CaAl2Si2-type BaMg2As2 (P-3m1) by derived from a search for surface states (r2SCAN) → bulk bandgap retention at the surface with a semilocal functional 100 %
SrBi2O6 (P-31m) by derived from a search for surface states (r2SCAN) (remark: may differ on a face or cut of like energy) → bulk bandgap retention at the surface with a semilocal functional 92 %
TlY3O6 (R-3) by derived from a search for surface states (r2SCAN) (remark: may differ on a face or cut of like energy) → bulk bandgap retention at the surface with a semilocal functional 0.00 %
half-Heusler ThPtSn by derived from a search for surface states (r2SCAN) (remark: may differ on a face or cut of like energy) → bulk bandgap retention at the surface with a semilocal functional 18 %
zinc-blende germanium carbide (F-43m) by derived from a search for surface states (r2SCAN) (remark: a learned potential puts a cut that couldn't be used 0.24 J/m² lower) → bulk bandgap retention at the surface with a semilocal functional 19 %
CaCrO4 (calcium chromate) (I41/amd) by derived from a search for surface states (r2SCAN) → bulk bandgap retention at the surface with a semilocal functional 92 %
ullmannite-type BiIrS by derived from a search for surface states (r2SCAN) (remark: may differ on a face or cut of like energy; a narrow gap among heavy atoms, without spin-orbit coupling) → bulk bandgap retention at the surface with a semilocal functional 42 %
Ca4In6O13 (Iba2) by derived from a search for surface states (r2SCAN) (remark: may differ on a face or cut of like energy) → bulk bandgap retention at the surface with a semilocal functional 61 %
BaLaAgTe3 (Pnma) by derived from a search for surface states (r2SCAN+rVV10) (remark: may differ on a face or cut of like energy) → bulk bandgap retention at the surface with a semilocal functional 76 %
BaZn2O3 (Immm) by derived from a search for surface states (r2SCAN) (remark: may differ on a face or cut of like energy) → bulk bandgap retention at the surface with a semilocal functional 98 %
InV3O9 (C2/c) by derived from a search for surface states (r2SCAN) (remark: may differ on a face or cut of like energy; a learned potential puts a cut that couldn't be used 0.12 J/m² lower) → bulk bandgap retention at the surface with a semilocal functional 82 %
Mg3ZnO4 (Pm-3m) by derived from a search for surface states (r2SCAN) → bulk bandgap retention at the surface with a semilocal functional 74 %